First-principles data

TASK predicts that a Si₂Ge-back-bonded Ge dangling bond near the interface of SiO2 with strain-free Si0.75Ge0.25(001) (Si0.75Ge0.25 side of interface 1, d = 0.9 Å) (remark: one site in one model; the same calculation in HSE06 failed its lab check on Si and SiC) has an E(0/-1) − E_V, with E_V of Si0.75Ge0.25 of 0.33 eV.

r2SCAN predicts that an O vacancy near the interface of HfO2/SiO2 on Si0.75Ge0.25(001) strained to Si (0.1 Å into the amorphous SiO2 from interface 1, the upper (001) face of Si0.75Ge0.25 against SiO2, at a site bonded to 2 Si) (remark: one site in one model; one charge is only metastable; the same calculation in HSE06 missed its lab check) has an E(0/-1) − E_V, with E_V of Si0.75Ge0.25 of 2.49 eV, an E(0/-2) − E_V, with E_V of Si0.75Ge0.25 of 1.74 eV and an E(-1/-2) − E_V, with E_V of Si0.75Ge0.25 of 1.00 eV.